Crystal & System & Functional & Remark & pre-modification ⟨ICOHP(Si–Ni)⟩ over unbroken backbonds of outward-displaced surface Si coordinated by 2 added N [eV] & ICOHP_avg of retained Si–Ni back bonds following the modification step (lifted surface Si coordinated by 2 introduced N) [eV] \\
\hline
otherwise bare NiSi(010) slab (Pnma, with b the smallest lattice parameter) carrying 10.6 N adatoms per nm² & surface unit cell of 1.13 nm² & r2SCAN+rVV10 & a rebuilt layer, which a real surface needn't reach; from a provisional projection; the starting surface has a lower form & -1.90 & -2.16 \\